Calculated properties

formula, space group, case, theory, remark, result
anatase (titanium dioxide), -, "substitutional Al impurity at the Ti site complexed with a vacancy on the O sublattice (Al_Ti–V_O), in the q = +1 charge state", r²SCAN, HSE06 may give another structure, "Bader charge on a single O atom at 1.7 Å from the defect centre -1.31 e; avg. Bader charge (2 O sites, 2.0 Å from defect center) -1.30 e; Bader charge on a single O atom at 2.3 Å from the defect centre -1.29 e; Bader charge on a single Ti atom at 2.6 Å from the defect centre 2.28 e; Bader charge on a single O atom at 2.8 Å from the defect centre -1.30 e; Bader charge on a single O atom at 3.0 Å from the defect centre -1.16 e"
wurtzite BeO, P63mc, interstitial Mg, r2SCAN with HSE06 band edges, the carriers may be the host's own; a lower state may be missing; a further charge may be stable, highest stable charge state 2 e
"surface reaction CH3I_ads → CH3_ads + I_ads on CoSi(100), Co/Si termination", -, -, RPBE//rev-vdW-DF2, -, "intrinsic activation energy of the surface step, from the adsorbed reactant 0.67 eV; transition-state energy relative to the gas-phase reactant 0.30 eV"
sulfur substituted for silicon at the (113) twin boundary in C54-structured TiSi2, -, "replacing Si at 0.5 Å from the GB plane, one solute per 0.72 nm² of boundary, axes chosen so that a < b < c", r²SCAN, not checked against measurements, "solute segregation energy, referenced to a substitutional site in bulk TiSi2 (negative values favour segregation) -0.11 eV"